Simulation summary

* perovskite SrTiO3, (111) film at +1% biaxial strain, space group P1, pseudocubic axes a ≤ b ≤ c: GGA-PBEsol (remark: not checked against measurements; functionals disagree on how polar it is; the cell is polar, so this may be a frozen ferroelectric's response; omits the quantum motion that keeps real SrTiO3 non-polar) point-charge polarization with formal ionic charges 17.3 μC cm⁻²